DFT results

rhombohedral V$_{2}$WFe$_{2}$ intermetallic [R-3m, no. 166]; DFT (LDA); density of states within about 0.2 eV of the Fermi energy: 0.757 states/eV per atom; spin polarization P close to the Fermi level: 14.63 %; largest on-site spin moment: 1.678 Bohr magnetons
rhombohedral Al$_{3}$In$_{4}$P$_{4}$As$_{3}$ [R3m, no. 160], at 0.5 gigapascals; DFT-PBEsol; harmonic average of the effective mass of holes over crystal directions: 0.216 m_e
CoIr3 [Pm-3m]; HSE03; density of states within about 0.2 eV of the Fermi energy: 0.863 states/eV per atom; average band velocity magnitude at E$_{F}$: 5.829 10⁵ m/s
rhombohedral SrCd$_{2}$Au$_{2}$Al$_{2}$ intermetallic [R-3m, no. 166]; DFT-HSE06; calculated band gap E$_{g}$: 0.0 eV